Computed values

We ran vdW-DF-cx on a two-dimensional crystal of 1T-PtSe2 (1-layer) and found that its electron affinity is 4.4 eV. We ran MACE-MPA-0 (machine-learned potential) on Sn3SSe2(10-10) in P-3m1, #164 (3.6 Å thick) and found that its surface energy is 0.4 J/m2. We ran SCAN on the (110) surface of zinc-blende CuCl in F-43m (11.5 Å film) (remark: doubtful: the cells may differ in a second way, such as a distortion that only some of them made, so their differences needn't come from the stated change) and found that its ionization potential is 5.5 eV. We ran DFT-PBEsol on InGaAlAs3(100) in Imm2, #44 (6.2 Å thick) and found that its ionization potential is 5.0 eV. We ran rVV10 on a two-dimensional crystal of BAs in Fmm2, #42 (1-layer) and found that its electron affinity is 4.2 eV. We ran DFT (LDA) on neutral mercury on the selenium site in CdHgSeTe in P3m1, #156 (36-atom supercell, referenced to the pure elements) (remark: doubtful: it includes the strain energy of another functional's geometry) and found that its formation energy is 3.4 eV. When spinel MgIn2O4 in Fd-3m is calculated with DFT (LDA), the volume is 12 Å³/atom. We ran DFT-r2SCAN on InGaAlBSb4(010) in Cm, #8 (8.5 Å thick) and found that its ionization potential is 5.0 eV. When GaAl3Sb4 in R3m, #160 is calculated with DFT-PBEsol, the formation energy is -0.1 eV/atom. When a phosphorus-for-sulfur substitution (site 2 of 3) in Zr2S3Se in P3m1, #156 (sublattice concentration 1/12) is calculated with DFT (LDA) (remark: doubtful), the density of states within about 0.4 eV of the Fermi level is 0.360 states/eV per atom. We ran DFT-PBEsol on a gallium-for-zinc substitution (site 1 of 3) in 6H-ZnS in P6_3mc, #186 (16.7% Ga doping) and found that its lattice constant a is 3.807 Å, its lattice constant c is 19.09 Å, its mean distance from the doped site to its 4 nearest neighbours is 2.461 Å and its change in volume per atom is 3.792 %. When a sheet of ZrSnS4 is calculated with DFT-PBE, the ionization potential is 6.6 eV. We ran DFT-PBEsol on In5P3As2 in I-4m2, #119 (remark: without LO-TO splitting) and found that its highest zone-center phonon is 317 cm-1. When TiMo3C3N in P3m1, #156 is calculated with MACE-MPA-0 (machine-learned potential), the volume is 10 Å³/atom. We ran TPSS on CaAs3 in C2/m, #12 (remark: doubtful: it includes the strain energy of another functional's geometry) and found that its formation energy is -0.6 eV/atom. When a two-dimensional crystal of BiSbTe3 in R3m, #160 (thickness of 2 layers) is calculated with PBE+D3(BJ), the hole mass (harmonic mean over directions) is 0.229 m_e. When SnSiO4(100) in P-42_1m, #113 (4.5 Å thick) is calculated with MACE-MPA-0+D3(BJ) (machine-learned potential), the surface energy is 0.7 J/m2. We ran DFT (LDA) on 2H-NbS2 in P63/mmc and found that its density of states within about 0.2 eV of the Fermi level is 0.870 states/eV per atom. When a sheet of SbAsO4 is calculated with DFT-r2SCAN, the lattice constant a is 4.855 Å, the lattice constant b is 6.980 Å, the mean distance to the nearest neighbour is 1.745 Å, the height between the outermost atoms is 3.293 Å and the mean distance from As to its 4 nearest neighbours is 1.700 Å. We ran DFT-PBE on InBAl8As6Sb4 in Pm, #6 (remark: doubtful: it includes the strain energy of another functional's geometry) and found that its energy of mixing from BAl4As3Sb2 and InAl4As3Sb2 in the R3m structure is -13.33 meV/atom. When a neutral Al vacancy (site 4 of 5) in GaAl5N4As2 in P3m1 (36-atom cell) is calculated with DFT-PBE, the density of states within about 0.4 eV of the Fermi level is 0.165 states/eV per atom. When MgIn5(10-10) in P-62m, #189 (20.2 Å thick) is calculated with AM05 (remark: doubtful: the k-mesh, or the interpolation on it, may be too coarse), the density of states within about 0.2 eV of the Fermi level is 0.438 states/eV per atom. When Au2AgSn(001) in Cmcm, #63 (4.9 Å thick) is calculated with r2SCAN+D3(BJ) (remark: doubtful), the density of states within about 0.2 eV of the Fermi level is 0.362 states/eV per atom. We ran DFT-PBEsol on CoNiGeSi(010) in Pmn2_1, #31 (15.8 Å thick) and found that its surface energy is 2.4 J/m2.